According to DFT-r2SCAN, an orthorhombic RuNiSi<sub>2</sub>(010) slab (Pmn2<sub>1</sub>, #31) (5.5 Å thin film) has a surface energy γ of 2.9 J m-2. At the DFT-PBEsol level, the (001) surface of osbornite (TiN) (14.7 Å thin film) shows a surface energy γ of 1.5 J m-2. At the DFT-r2SCAN level, a hcp Cu(0001) slab (6.3 Å thin film) (remark: doubtful: it includes the strain energy of another functional's geometry) shows a surface energy γ of 1.6 J m-2. In the lab, Cu (fcc, Fm-3m) shows a mean surface energy of 1.75 J/m². At the ADP (force field) level, a bcc Cr(111) slab (7.3 Å thin film) shows a surface energy γ of 2.5 J m-2. Experimentally, Cr (bcc, Im-3m) has a mean surface energy of 2.2 J/m².